{"compound": "SnPt2STe4Se", "space_group": "Cm", "method": "DFT (LDA)", "DOS near E_F (about ±0.2 eV) [states/eV per atom]": 0.210}
{"compound": "P2Te3", "space_group": "C2/m", "method": "r²SCAN+D3(BJ)", "DOS near E_F (about ±0.2 eV) [states/eV per atom]": 0.089, "polycrystalline shear modulus in the Voigt-Reuss-Hill approximation [GPa]": 22.92, "Young's modulus E in the Hill approximation [GPa]": 56.59, "Poisson's ratio (Hill)": 0.235}
{"compound": "InBi", "space_group": "P4/nmm", "system": "(100) plane strained biaxially by -3.6%", "method": "MS0", "DOS near E_F (about ±0.2 eV) [states/eV per atom]": 0.274, "direction-averaged in-plane stress σ_ip (positive for tension) [GPa]": -2.060}
{"compound": "CoPtRu2Al4", "space_group": "P4mm", "system": "using the CoPtNi2Al4 cell parameters", "method": "DFT-PBEsol", "DOS near E_F (about ±0.2 eV) [states/eV per atom]": 0.490}
{"compound": "FeCo4Pt", "space_group": "P6/mmm", "method": "WC", "DOS near E_F (about ±0.2 eV) [states/eV per atom]": 0.827, "degree of spin polarisation around E_F [%]": -66.30, "largest atomic spin magnetic moment [μ_B]": 2.607}
{"compound": "MnRh5Ag2", "space_group": "I4/mmm", "method": "DFT-HSE06", "remark": "not the ground state", "DOS near E_F (about ±0.2 eV) [states/eV per atom]": 0.642, "degree of spin polarisation around E_F [%]": 19.12, "largest atomic spin magnetic moment [μ_B]": 4.091}
{"compound": "Nb3WCo2Ge3", "space_group": "Amm2", "method": "DFT-HSE06", "DOS near E_F (about ±0.2 eV) [states/eV per atom]": 0.359, "degree of spin polarisation around E_F [%]": -8.82, "largest atomic spin magnetic moment [μ_B]": 1.634}
{"compound": "VNb2S3Se3", "space_group": "P3m1", "method": "r²SCAN+rVV10", "DOS near E_F (about ±0.2 eV) [states/eV per atom]": 0.592, "degree of spin polarisation around E_F [%]": 31.68, "largest atomic spin magnetic moment [μ_B]": 1.328}
{"compound": "CoGe2", "space_group": "C2/m", "system": "+2% biaxial strain in the (001) plane", "method": "DFT-HSE06", "DOS near E_F (about ±0.2 eV) [states/eV per atom]": 0.365}
{"compound": "Hg3PdGa2Al3", "space_group": "P-62m", "method": "DFT-HSE06", "remark": "doubtful", "DOS near E_F (about ±0.2 eV) [states/eV per atom]": 0.354}
{"compound": "TiReS3Se", "space_group": "R3m", "method": "HSE06+D3(BJ)", "DOS near E_F (about ±0.2 eV) [states/eV per atom]": 0.324, "degree of spin polarisation around E_F [%]": 76.01, "largest atomic spin magnetic moment [μ_B]": 0.410}
{"compound": "BaRu2Ge2", "space_group": "Fddd", "system": "under 1.5 GPa pressure", "method": "DFT-r2SCAN", "DOS near E_F (about ±0.2 eV) [states/eV per atom]": 0.267}
{"compound": "T′-La2CuO4", "method": "N12", "DOS near E_F (about ±0.2 eV) [states/eV per atom]": 0.139}
{"compound": "Ca2Pt2In", "space_group": "C2/c", "system": "(100) plane strained biaxially by +1%", "method": "DFT-HSE06", "DOS near E_F (about ±0.2 eV) [states/eV per atom]": 0.279, "elastic strain energy [meV per atom]": 1.560, "direction-averaged in-plane stress σ_ip (positive for tension) [GPa]": 1.076}
{"compound": "Cs", "space_group": "Im-3m", "method": "DFT-PBEsol", "DOS near E_F (about ±0.2 eV) [states/eV per atom]": 1.286, "average v_F [10⁵ m/s]": 5.299, "polycrystalline shear modulus in the Voigt-Reuss-Hill approximation [GPa]": 0.69, "Young's modulus E in the Hill approximation [GPa]": 1.87, "c11 [GPa]": 2.35, "c12 [GPa]": 1.93, "experimental value": "shear modulus = 0.65 GPa (bcc), Young's modulus = 1.76 GPa (bcc), C11 = 2.47 GPa (bcc, single crystal, 78 K), C12 = 2.09 GPa (bcc, single crystal, 78 K)"}
{"compound": "CaFe2Si2", "space_group": "I4/mmm", "system": "under uniaxial strain of -3% in the [001] direction, other dimensions fixed", "method": "SOGGA11", "DOS near E_F (about ±0.2 eV) [states/eV per atom]": 0.967, "largest atomic spin magnetic moment [μ_B]": 0.000}
{"compound": "FeNiAl2", "space_group": "P4/mmm", "method": "DFT-HSE06", "DOS near E_F (about ±0.2 eV) [states/eV per atom]": 0.228, "average v_F [10⁵ m/s]": 6.737}
{"compound": "PtVMoS6", "space_group": "Cm", "system": "using the PtVMoSe6 cell parameters", "method": "DFT (LDA)", "DOS near E_F (about ±0.2 eV) [states/eV per atom]": 0.460}
{"compound": "V4TiC5", "space_group": "R-3m", "method": "r²SCAN+rVV10", "DOS near E_F (about ±0.2 eV) [states/eV per atom]": 0.366}
{"compound": "MoReTe4", "space_group": "P-6m2", "system": "under 4 GPa pressure", "method": "r²SCAN+rVV10", "DOS near E_F (about ±0.2 eV) [states/eV per atom]": 0.564}
{"compound": "Gd2CuO4", "space_group": "I4/mmm", "method": "OFR2", "DOS near E_F (about ±0.2 eV) [states/eV per atom]": 0.100, "degree of spin polarisation around E_F [%]": 2.84, "largest atomic spin magnetic moment [μ_B]": 6.640}
{"compound": "Hf3Pt", "space_group": "Cmcm", "method": "DFT-PBEsol", "DOS near E_F (about ±0.2 eV) [states/eV per atom]": 1.126, "polycrystalline shear modulus in the Voigt-Reuss-Hill approximation [GPa]": 32.16, "Young's modulus E in the Hill approximation [GPa]": 89.23, "Poisson's ratio (Hill)": 0.387, "polycrystalline longitudinal elastic wave velocity v_l [km s⁻¹]": 3.399, "isotropic aggregate V_S [km s⁻¹]": 1.458}
{"compound": "Sr4CaZn", "space_group": "P4/mmm", "system": "(001) plane strained biaxially by -2.4%", "method": "DFT-HSE06", "DOS near E_F (about ±0.2 eV) [states/eV per atom]": 0.973, "elastic strain energy [meV per atom]": 4.607, "direction-averaged in-plane stress σ_ip (positive for tension) [GPa]": -0.689}
{"compound": "ScTaAu8", "space_group": "P4/m", "method": "DFT-r2SCAN", "DOS near E_F (about ±0.2 eV) [states/eV per atom]": 0.300}
{"compound": "TaLi5Zn4", "space_group": "P4/mmm", "method": "DFT-r2SCAN", "remark": "doubtful", "DOS near E_F (about ±0.2 eV) [states/eV per atom]": 0.447}
{"compound": "luzonite (Cu3AsS4)", "system": "(100) plane strained biaxially by +2.4%", "method": "DFT-r2SCAN", "DOS near E_F (about ±0.2 eV) [states/eV per atom]": 0.080, "elastic strain energy [meV per atom]": 5.801, "direction-averaged in-plane stress σ_ip (positive for tension) [GPa]": 2.222}
{"compound": "WTiSiC3", "space_group": "P3m1", "method": "LDA (VWN)", "DOS near E_F (about ±0.2 eV) [states/eV per atom]": 0.386}
{"compound": "SrAu2Ga2", "space_group": "P4/nmm", "system": "under 1 GPa pressure", "method": "MS-PBEl", "DOS near E_F (about ±0.2 eV) [states/eV per atom]": 0.422}
{"compound": "Ag5Si", "space_group": "C2/m", "method": "DFT-PBEsol", "DOS near E_F (about ±0.2 eV) [states/eV per atom]": 0.256}
{"compound": "WRhNi2", "space_group": "I4/mmm", "system": "(100) plane strained biaxially by -0.5%", "method": "WC", "remark": "doubtful: the average over energy may be far from the value at the Fermi level itself, and can even change the other way", "DOS near E_F (about ±0.2 eV) [states/eV per atom]": 0.717}
{"compound": "shandite-type Rh3Pb2S2", "system": "under biaxial strain of +1.6% in the (0001) plane, other dimensions fixed", "method": "optB88-vdW", "DOS near E_F (about ±0.2 eV) [states/eV per atom]": 0.559, "elastic strain energy [meV per atom]": 6.939, "direction-averaged in-plane stress σ_ip (positive for tension) [GPa]": 3.006}
{"compound": "Co2C", "space_group": "Pnnm", "system": "+1.6% uniaxial strain along [001]", "method": "DFT-r2SCAN", "DOS near E_F (about ±0.2 eV) [states/eV per atom]": 0.894, "elastic strain energy [meV per atom]": 2.323, "uniaxial stress (tension positive) [GPa]": 5.163}